First-principles data

MgCdZn2O4 (Cm, #8)
functional: MACE-MPA-0 (machine-learned potential)
modulus of rigidity (Hill average): 30.61 GPa
Young's modulus (Voigt–Reuss–Hill average): 83.80 GPa
ν_H: 0.369
aggregate compressional wave velocity V_P: 5.356 km/s
polycrystalline transverse sound velocity: 2.441 km/s
elastic-constant Debye temperature T_D: 344.9 K

ScCu2AlO4 (P-3m1, #164)
functional: GGA-PBEsol
modulus of rigidity (Hill average): 56.45 GPa
Young's modulus (Voigt–Reuss–Hill average): 151.5 GPa
elastic constant C11: 230.8 GPa
elastic constant C12: 79.19 GPa
elastic constant C13: 108.3 GPa